Calculated properties

MgZrAg in P63/mmc | BLYP | density of states within about 0.2 eV of the Fermi level: 0.653 states/eV per atom